Simulation summary

GGA-PBEsol gives TbNaO2 (R-3m) a V/N of 13.9 Å³ per atom.